Simulation summary

Crystal  Space group  Case  Functional  Remark  Result
SmIr3B  #221  +1.5% (001) biaxial strain, out-of-plane dimension fixed  r²SCAN  -  electronic DOS in a window of about ±0.2 eV centered on the Fermi energy 1.720 states/eV per atom; near-E$_F$ spin polarization 68.63 %; maximum site-projected spin moment 5.057 Bohr magnetons; elastic strain energy 10.83 meV atom⁻¹; direction-averaged in-plane stress σ$_{ip}$ (positive for tension) 7.359 GPa
Rh$_8$MoTa  No. 65  under biaxial strain of +2% in the (001) plane, other dimensions fixed  HSE06  -  electronic DOS in a window of about ±0.2 eV centered on the Fermi energy 0.686 states/eV per atom; elastic strain energy 20.26 meV atom⁻¹; direction-averaged in-plane stress σ$_{ip}$ (positive for tension) 10.91 GPa
TcKCl$_6$  No. 166  shear strain of +2.25% between the [1$\bar{1}$00] and [11$\bar{2}$0] directions  GAM  -  electronic DOS in a window of about ±0.2 eV centered on the Fermi energy 1.409 states/eV per atom
CdHf  No. 129  -  vdW-DF2  -  electronic DOS in a window of about ±0.2 eV centered on the Fermi energy 0.624 states/eV per atom; average v$_F$ 4.307 10⁵ m/s; arithmetic mean of the Voigt and Reuss shear moduli 22.25 GPa; VRH-averaged elastic modulus E 59.41 GPa; elastic constant C$_{11}$ 136.2 GPa; elastic constant C$_{12}$ 17.19 GPa
AgLa$_2$Si  No. 225  -  SG4  -  electronic DOS in a window of about ±0.2 eV centered on the Fermi energy 0.922 states/eV per atom; average v$_F$ 2.543 10⁵ m/s; polycrystalline Poisson's ratio ν (Hill average) 0.349; longitudinal sound velocity v$_l$ (polycrystalline) 3.710 km s⁻¹; aggregate shear-wave velocity V$_S$ 1.789 km s⁻¹; θ$_D$ from the mean sound velocity 203.9 K
Fe$_3$Ti  No. 221  -  r²SCAN+SOC  doubtful  electronic DOS in a window of about ±0.2 eV centered on the Fermi energy 0.904 states/eV per atom; maximum site-projected spin moment 2.294 Bohr magnetons; magnitude of the largest atomic orbital magnetic moment 0.070 Bohr magnetons
Co$_6$VNb  No. 187  -  HSE06  -  electronic DOS in a window of about ±0.2 eV centered on the Fermi energy 0.456 states/eV per atom
Sc$_2$SbO$_2$  No. 139  -  r²SCAN  -  electronic DOS in a window of about ±0.2 eV centered on the Fermi energy 0.114 states/eV per atom